Calculated properties

## orthorhombic NdCoO<sub>3</sub> in Pnma, No. 62
r2SCAN+U results
average QTAIM charge of Nd: 2.21 e
average QTAIM charge of Co: 1.51 e
average QTAIM charge of O: -1.24 e

## Mg<sub>3</sub>Ni<sub>20</sub>B<sub>6</sub> in Fm-3m, No. 225
DFT-r2SCAN results
PDOS(E<sub>F</sub>) of nickel 3d orbitals per eV per atom of Ni: 0.54
PDOS(E<sub>F</sub>) of boron 2p orbitals per eV per atom of B: 0.14

## Mn<sub>2</sub>FeAl<sub>3</sub> in P4/mmm, No. 123
DFT-r2SCAN results
ρ × λ (worst axis): 14.6 ×10⁻¹⁶ Ω m²
transport spin polarisation: -10 %

## KIrP in P4/nmm, No. 129
r2SCAN+rVV10 results
formation energy: -0.6 eV atom⁻¹

## In<sub>5</sub>Ga<sub>6</sub> in C2/m, No. 12
DFT-r2SCAN results
ρ × λ (worst axis): 13.8 ×10⁻¹⁶ Ω m²

## Y<sub>2</sub>PtCu<sub>3</sub>Al<sub>4</sub> in P-4m2, No. 115
DFT-r2SCAN results
formation energy: -0.6 eV atom⁻¹

## Ba<sub>3</sub>Mg<sub>2</sub>Au<sub>4</sub>Ga<sub>2</sub> in P-3m1, No. 164
DFT-r2SCAN results
Bader volume averaged over Ba sites: 28.3 Å3
Bader volume averaged over Mg sites: 9.2 Å3
Bader volume averaged over Au sites: 39.8 Å3
Bader volume averaged over Ga sites: 23.8 Å3

## MgAgAl3 in P21/m
DFT-r2SCAN results
bulk modulus: 73 GPa

## Ba<sub>2</sub>BiNbO<sub>6</sub> in C2/m, No. 12
DFT-r2SCAN results
hole effective mass at 6° from the c axis: 0.38 m0
hole effective mass at 6° from the normal to the bc plane: 0.43 m0
effective mass of holes in the b direction: 0.49 m0

## Ti<sub>2</sub>AsN in R3m, No. 160
DFT-r2SCAN results
average QTAIM charge of Ti: 1.54 e
average QTAIM charge of As: -1.19 e
average QTAIM charge of N: -1.89 e

## MoNi<sub>9</sub>Sn<sub>2</sub> in P4/mmm, No. 123
DFT-r2SCAN results
average QTAIM charge of Mo: 0.77 e
average QTAIM charge of Ni: -0.20 e
average QTAIM charge of Sn: 0.53 e

## TiNbVSn in F-43m
DFT-r2SCAN results
solar absorptivity of the opaque material: 46 %
luminous transmittance T<sub>lum</sub> for a 10 nm thin film: 18 %
mean imaginary part of the interband dielectric function from 800 to 2500 nm: 31

## Rb<sub>2</sub>LaF<sub>6</sub> in P-62m, No. 189
DFT-r2SCAN results
average QTAIM charge of Rb: 0.91 e
average QTAIM charge of La: 2.37 e
average QTAIM charge of F: -0.70 e

## Yb in Fm-3m, No. 225
DFT-r2SCAN results
ε<sub>2</sub>^inter(0.5 eV): 67
ε<sub>2</sub>^inter(0.75 eV): 42
ε<sub>2</sub>^inter(1 eV): 26
ε<sub>2</sub>^inter(1.25 eV): 22
ε<sub>2</sub>^inter(1.5 eV): 20
ε<sub>2</sub>^inter(2 eV): 17

## Rb3DySc2Te6 in C2/m
r2SCAN+rVV10 results
Rb 4p electron count per atom (filled states): 6.0
centroid of the occupied Rb 4p PDOS (E<sub>VBM</sub> = 0): -11.50 eV
Dy 5d electron count per atom (filled states): 1.9
Sc 3d electron count per atom (filled states): 1.6
Te 5s electron count per atom (filled states): 1.8
centroid of the occupied Te 5s PDOS (E<sub>VBM</sub> = 0): -10.30 eV

## Ca<sub>3</sub>Hg<sub>2</sub> in P4/mbm, No. 127
DFT-r2SCAN results
unscreened intraband plasma energy: 4.10 eV
smallest principal Drude plasma energy ħω_p: 3.90 eV
lowest volume plasmon energy E<sub>p</sub>: 4.03 eV
width of the transparency window above the plasmon: 0.00 eV
plasmonic FOM (−Re ε/Im ε) at 633 nm: 1.5
solar absorptivity of the opaque material: 26 %